DFT results

| Crystal | Case | Functional | Result |
|---|---|---|---|
| fourth transition state in the aqueous cleavage of the Ge-Ge bond of GeH(OH)2-GeH3 (a cluster model of germanium) by F⁻ | 3 further explicit waters, etchant at 1 mol/L, associative path; at this point: H transfer | B3LYP-D4/C-PCM | Ge–Ge distance to the leaving group 4.327 Å; imaginary frequency (absolute value) 1309 cm⁻¹ |
| second transition state in the aqueous cleavage of the Ge-Ge bond of GeH2(GeH3)-GeH3 (a cluster model of germanium) by water (helped by F⁻) | 3 further explicit waters, etchant at 1 mol/L, direct path with no adduct; at this point: 2 H transfers | B3LYP-D4/C-PCM | Ge–Ge distance to the leaving group 4.268 Å; imaginary frequency (absolute value) 861 cm⁻¹ |
| the second transition state in the aqueous cleavage of the Ge-Ge bond of GeF3-GeH3 (a cluster model of germanium) by HF | 3 further explicit waters, etchant at 1 mol/L, associative path; at this point: Ge-O forms, Ge-Ge breaks and H transfer | B3LYP-D4/C-PCM | Ge–Ge distance to the leaving group 2.815 Å; imaginary frequency (absolute value) 1365 cm⁻¹; forming Ge–O bond distance 2.031 Å; angle of the bond being formed to the leaving-group bond 98 degrees |
| gaseous Ge(GeH3)Cl3 | name: trichloro(germyl)germane | ωB97X-D3(BJ) | germanium–germanium distance 2.399 Å; centre-to-ligand Ge–Cl distance 2.135 Å; Cl-Ge-Cl angle (at the central atom) 107 degrees; Cl-Ge-Ge angle (at the central atom) 112 degrees |
| second transition state in the aqueous oxidation of the Ge-Ge bond of GeH2F-GeH3 (a cluster model of germanium) by HO2⁻ | 3 further explicit waters, etchant at 1 mol/L, multistep oxidation; at this point: Ge-O forms, Ge-Ge breaks and O-O breaks | B3LYP-D4/C-PCM | Ge–Ge distance to the leaving group 2.609 Å; imaginary frequency (absolute value) 484 cm⁻¹ |
| transition state in the aqueous oxidation of the Ge-Ge bond of Ge(GeH3)(SiH3)(OH)-GeH3 (a cluster model of SiGe) by HO2⁻ | 3 further explicit waters, etchant at 1 mol/L, one-step oxidation; at this point: 2 Ge-O bonds form, Ge-Ge breaks, O-O breaks and H transfer | B3LYP-D4/C-PCM | Ge–Ge distance to the leaving group 2.644 Å; imaginary frequency (absolute value) 488 cm⁻¹; forming Ge–O bond distance 1.914 Å; angle of the bond being formed to the leaving-group bond 64 degrees |
| the sixth transition state in the aqueous oxidation of the Ge-Ge bond of GeF3-GeH3 (a cluster model of germanium) by HO2⁻ | 3 further explicit waters, etchant at 1 mol/L, multistep oxidation; at this point: Ge-O forms, Ge-Ge breaks and Ge-O breaks | B3LYP-D4/C-PCM | Ge–Ge distance to the leaving group 2.558 Å; imaginary frequency (absolute value) 79 cm⁻¹ |
| the second transition state in the aqueous cleavage of the Ge-Ge bond of Ge(GeH3)(OH)2-GeH3 (a cluster model of germanium) by HCl | 3 further explicit waters, etchant at 1 mol/L, its parts already together, direct path with no adduct; at this point: 2 H transfers | B3LYP-D4/C-PCM | Ge–Ge distance to the leaving group 4.199 Å; imaginary frequency (absolute value) 504 cm⁻¹ |
| first intermediate in the aqueous cleavage of the Ge-Ge bond of Ge(SiH3)2(OH)-GeH3 (a cluster model of SiGe) by HF2⁻ | 3 further explicit waters, etchant at 1 mol/L, direct path with no adduct; at this point: with the bond broken and a new group on the center | B3LYP-D4/C-PCM | Ge–Ge distance to the leaving group 3.888 Å; length of the new Ge-F bond 1.842 Å; bond angle between the newly attached and departing groups 174 degrees |